Computed values

Formula  System  Theory  Remark  Switching barrier [meV per formula unit]
polar orthorhombic (Pca21) HfO2 with Al on 3.12% of the cation sites, Sc on 3.12% of the cation sites and compensating vacancies on 1.56% of the O sites  stress-free, one quasi-random Hf30AlScO63 cell, uniform polarization reversal through the tetragonal structure  HSE06 on r²SCAN+rVV10 geometries  not checked against measurements  58.5